| crystal | symmetry | system | theory | remark | result |
|---|---|---|---|---|---|
| BH3 adsorbed on Mo(321) precovered with 7.2 Br per nm² | - | 1.11 nm² cell | rev-vdW-DF2 | - | nearest surface Mo distance from adsorbate B 2.34 Å; nearest surface Mo distance from adsorbate H 1.90 Å; maximum B-H bond length within the adsorbate 1.41 Å |
| orthorhombic Hf0.5Zr0.5O2(100) on amorphous SiO2 | - | O vacancy (charge +2; 3.0 Å into the amorphous SiO2 from the interface; nearest its centre are O at 2.4 Å, O at 2.6 Å and Si at 2.6 Å) in a stack | PBEsol on HSE06 geometries | atoms' shifts narrowly missed their lab check; one small model of the interface; the alloy is an ordered stand-in | initial-state O 1s core-level shift (CLS) in binding energy due to the defect for a single atom at 3.4 Å from its centre (higher in value of 2 inequivalent sites there) 0.72 eV; defect-induced initial-state ΔE_B(Si 2p) for one atom at a distance of 3.4 Å from the defect center 0.49 eV; defect-induced initial-state ΔE_B(O 1s) for one atom at a distance of 3.6 Å from the defect center 0.42 eV; defect-induced initial-state ΔE_B(Si 2p) for one atom at a distance of 3.8 Å from the defect center 0.53 eV |
| AlN (wurtzite), B content 4.17% and La content 4.17% of cation sites | - | cell relaxed to zero stress, single Al44B2La2N48 SQS, all units switched together via the layered hexagonal phase | r²SCAN | the same calculation in r2SCAN+rVV10 missed its lab check; real films switch at far lower fields | intrinsic E_c from the steepest slope of the path (forward) 35.8 MV/cm; intrinsic switching field from the maximum slope of the energy path, backward 38.2 MV/cm |
| Sn on Ga's site with added H near the interface of amorphous SiO2 on β-Ga2O3(-201) | - | β-Ga2O3, 2.6 Å from interface 1 | HISS | one site in one model; not checked against measurements | binding energy (positive if bound) relative to a free H atom (Fermi level at the VBM of β-Ga2O3) 5.64 eV; binding energy (positive if bound) relative to a free H atom (Fermi level at mid-gap of β-Ga2O3) 2.97 eV |
| a-HfO2/a-InGaZn4O7 stack | - | O atom (bonded to 2 Zn at 1.92 to 2.12 Å and 1 In at 2.12 Å; 5.1 Å from the defect's centre; 2.5 Å into the amorphous InGaZn4O7 from the interface) at N on O's site with added H (charge 0; 6.8 Å into the amorphous InGaZn4O7 from the interface) in a stack | PBEsol ΔSCF on HSE06 geometries | atoms' shifts narrowly missed their lab check; one small model of the interface | ΔBE (O 1s, same atom, with defect minus without) -0.01 eV; O 1s binding-energy shift excluding final-state screening, vs. the same atom with no defect -0.02 eV; O 1s chemical shift due to final-state effects, relative to the same atom in the defect-free system 0.01 eV |
| alpha-Al2O3 | R-3c | (Zr_Al–La_Al) defect complex, charge +2, spin 1/2, about C1 symmetry, nucleus: O with 4 Al at 1.83 to 1.97 Å, 2.73 Å from the atom with the most spin | r²SCAN on HSE06 geometries | - | C_Q(¹⁷O) 1.97 MHz; Voronoi atomic spin population ρ 0.032 electrons |
| interstitial O near the interface of amorphous HfO2 on amorphous InGaZnO4 | - | 5.9 Å into the amorphous InGaZnO4 from interface 2, bonded to 1 In + 1 O + 1 Zn at charge 0, bonded to 1 Ga + 1 In + 1 Zn at charge -2 | r²SCAN | one site in one model; the glass itself may hold the carrier; its depth differs with its charge; the same calculation in HSE06 missed its lab check | E(0/-2) − E_V, with E_V of amorphous InGaZnO4 0.92 eV |
| Mn diffusion in bulk fcc Ir | - | - | PBEsol | the same calculation in r2SCAN missed its lab check | energy barrier for migration of the pair formed by Mn on an Ir site and an Ir vacancy 2.64 eV |
| the reaction CH3N(C)CH(O)CHN(C)CH3* → CH3N(C)CHCHO* + CH3NC* on Co(0001) | - | - | RPBE//rev-vdW-DF2 | not checked against measurements | energy change of the surface reaction, each species adsorbed on its own -0.90 eV |
| surface reaction CCHCHCHC_ads → CHCHC_ads + CHC_ads on Rh(211) with an O precoverage of 5.6 × 10¹⁴ atoms/cm² | - | periodic surface cell of 1.07 square nanometres | harmonic transition-state theory on r²SCAN+rVV10//rev-vdW-DF2 | the same calculation in rev-vdW-DF2 missed its lab check on clean surfaces' barriers; the layer rearranges into a higher form than its reference, and a lower one may exist; the search may have missed a lower arrangement of the layer; the slab's lower magnetic state isn't used | log10 of the forward rate constant in s⁻¹ at 200 °C -3.8; log10 of the forward rate constant in s⁻¹ at 300 °C -0.8; log10 of the forward rate constant in s⁻¹ at 400 °C 1.3; lg(k_rev/s⁻¹) at 300 °C, site-normalised, unit coverages 5.1 |
| H-decorated O vacancy near the interface of amorphous Al2O3 on amorphous SiO2 | - | within non-crystalline SiO2, 0.5 Å from interface no. 1 | HSE06 | one site in one model; shallow levels aren't counted; the passivant doesn't stay bonded at the defect; includes a wider rearrangement of the stack; its depth differs with its charge | stable charge state at the a-Al2O3 VBM 3 e; charge state of lowest formation energy at the conduction band minimum of amorphous Al2O3 -1 e |
| otherwise H-terminated Si(110) | - | band of the Si-H stretch of SiH bonded to Ge and two Si (one mode per cell) at the reacting site after the step SiHCl3(g) → SiHCl2* + Cl* (at two bonded surface atoms (bare Ge and bare Ge)), slab model with a cell area of 1.3 nm² | rev-vdW-DF2 | the product may have lower forms | ⟨d⟩ of the stretching bonds 1.502 Å |
| amorphous Ga-Zn oxide (Ga:Zn = 2:1) | - | O atom (bonded to 2 Ga and 1 Zn; 3.68 Å from the defect) at an O vacancy (charge +2; the missing O was bonded to 3 Ga; nearest metals Ga at 2.1 Å, Ga at 2.1 Å, Ga at 2.6 Å, Ga at 2.8 Å and Zn at 2.9 Å) | LAK on r²SCAN geometries | such values missed their lab check; a learned potential made the glass | C_Q(¹⁷O) -3.34 MHz |
| amorphous In-Ga-Zn oxide (In:Ga:Zn = 3:1:1) | - | O atom (neighbours Ga at 1.90 Å (which has 4 O), Zn at 2.01 Å (4 O), In at 2.17 Å (5 O), In at 2.28 Å (6 O)), defect-free, quenched sample 6, 1 eV broadening, energy scale calibrated to ZnO's measured peak | r²SCAN with half a core hole | not checked against measurements; a learned potential made the glass | O K-edge σ_abs at peak 1 of 2 1.51 Mb; peak absorption cross section at the oxygen K edge (2nd peak out of 2) 0.89 Mb |
| vapor-phase ligand metathesis of NbI5 with SiH2Cl2 giving NbHI4 and SiHCl2I | - | - | transition-state theory with Eckart tunneling on PW6B95-D3(BJ)//ωB97X-D3(BJ) | not checked against measurements | log10 of the bimolecular rate constant in cm³/(molecule·s) at 100 °C (high-pressure limit) -22.9; log10 of the bimolecular rate constant in cm³/(molecule·s) at 200 °C (high-pressure limit) -21.4; log10 of the bimolecular rate constant in cm³/(molecule·s) at 300 °C (high-pressure limit) -20.4; log10 of the bimolecular rate constant in cm³/(molecule·s) at 400 °C (high-pressure limit) -19.6 |
| zinc-blende GaAs | F-43m | (Sn_Ga–Be_Ga) defect complex, charge 0, Cs symmetry, local vibrational mode: the 3rd highest of 3 | r²SCAN | - | wave number within the harmonic approximation 458 1/cm; harmonic frequency calculated in the 64-atom host supercell with one k-point 448 1/cm |
| amorphous InGaZnO4 (cooled at 3 K/ps) | - | O atom (bonded to 2 In and 1 Zn; 3.56 Å from the defect) at an O vacancy with one H 3.7 Å away (charge -1; as H on metal; the missing O was bonded to 1 In, 1 Ga and 2 Zn; the metals nearest to the vacant site are Ga at 1.2 Å, Ga at 1.7 Å, Ga at 2.8 Å, Zn at 3.0 Å and In at 3.3 Å) | LAK on r²SCAN geometries | such values missed their lab check; a learned potential made the glass; it may ionize in a larger cell; metals trap two of the electrons, and in HSE06 such forms are almost never as stable as charge +1 | C_Q(¹⁷O) 4.11 MHz |
| hexagonal MoC | P-6m2 | Ir_Mo defect | r²SCAN | - | net Bader charge of iridium 0.32 e; μ(Ir) 0 Bohr magnetons; trace of the relaxation volume tensor -0.8 Å3; shortest iridium-carbon distance 2.20 Å; shortest iridium-molybdenum distance 2.82 Å |
| a-GaZnO (Ga:Zn = 1:1) | - | O atom (bonded to 2 Ga and 2 Zn at 1.89 to 2.07 Å), quenched structure 3, no defects | HSE06 on r²SCAN geometries | such values missed their lab check; a learned potential made the glass | C_Q(¹⁷O) 2.16 MHz |
| wet-etch cleavage of the Si-O bond of Si(CH2CH2CF3)(OH)2-OSiH3 by HF2⁻ in water (cluster stand-in for a low-k film or silane monolayer) | - | associative attack at 1 molar etchant, with 3 more water molecules included explicitly | LC-ωPBE-D3(BJ)/SMD//B3LYP-D4 | this method missed its lab check | G_rel of the reactant complex (RC) at 25 °C, with the infinitely separated reactants set to zero 24.5 kJ/mol; Gibbs free energy change at 25 °C from the separated reactants to transition state 1 (Si-F bond-forming step) 61.4 kJ/mol; Gibbs energy of the addition intermediate at 25 °C measured from the isolated reactants 54.5 kJ/mol; ΔG(separated reactants → TS2) for Si–O bond cleavage with transfer of hydrogen at 25 °C 56.5 kJ/mol; relative Gibbs energy of the post-reaction complex (25 °C, separated reactants as zero) 20.1 kJ/mol |
| transition state of the gas-phase silylation MoO2(acac)2 + SiHCl3 → MoO2(SiCl3)(acac) + Hacac | - | singlet path; Hacac: acetylacetone (enol), acac: acetylacetonate | ωB97X-D3(BJ) | - | r_H–O (forming bond) 1.26 Å; Mayer's bond order for the nascent hydrogen-oxygen bond 0.34 |
| zero-bias junction of FE Hf0.5Zr0.5O2(001) (Pca2_1) with Ta-terminated TaN(111) on both sides | - | 8 cation planes thick, ordered alloy, rock-salt TaN strained to fit the film, abrupt single-domain model, polarization counted from cubic fluorite, with 1/2 O added and 1/2 H added for each outermost cation at its top interface, polarized toward the top interface | LDA on r²SCAN+rVV10 geometries | the same calculation in HSE06 missed its lab check; an electrode reconstructed | electron Schottky barrier height with polarization pointing away from the interface 0.76 eV; φ_Bn at the interface where P points from the film into the electrode 1.07 eV; Schottky barrier for holes Φ_Bp (P away from the contact) 3.22 eV; Schottky barrier for holes Φ_Bp (P toward the contact) 2.92 eV |
| YCoSi2 | Cmcm | - | RPBE + Boltzmann transport | the same calculation in r2SCAN missed its lab check | electron-phonon resistivity at 673 K along [100] 55.2 micro-ohm cm; ρ_ph along the b axis at 673 K 188 micro-ohm cm; electron-phonon resistivity at 673 K along [001] 42.4 micro-ohm cm; average electrical resistivity over crystal directions at 673 K, phonon scattering only 63.8 micro-ohm cm |
| α-cristobalite SiO2(101) surface with 4.9 single silanol groups per nm² | - | band of the bend of OH bonded to Si (mixed with the C-C stretch of CH3 bonded to C; the lower in wavenumber of 2 such; 2 modes per cell) at the reacting site after the step O-SiMe3* + SiH2(NEt2)2 → O-SiH2(NEt2)* + SiMe3(NEt2) (earlier: SiMe3(NMe2) binds at O-H and loses NMe2 as HNMe2), slab model with a cell area of 1.6 nm² | r²SCAN+rVV10 | such values missed their lab check in r2SCAN+rVV10; the product may have lower forms | intensity-weighted ⟨ν̃_harm⟩ 1029 1/cm; harmonic frequency with H replaced by D 821 1/cm |